{"compound": "RbPuVCl6", "space_group": "P-31c", "method": "r2SCAN+U+rVV10", "energy above the convex hull [meV atom⁻¹]": 62, "crystal density [g/cc]": 3.50, "formation energy E_f calculated with spin–orbit coupling (SOC) [eV atom⁻¹]": -2.078}